Simulation summary

According to r2SCAN, TiRh2Cu intermetallic (P4/mmm) has a current spin polarization (I_maj − I_min)/(I_maj + I_min) of 0.00 %, a smallest principal plasma frequency of 3.85 eV, a ħω_p (largest principal component) of 4.09 eV, a bulk resistivity times mean free path, ρ0λ of 14.0 10⁻¹⁶ Ω m², a ρλ along the best axis of 13.1 10⁻¹⁶ Ω m² and a (ρλ)_max (worst axis) of 16.2 10⁻¹⁶ Ω m².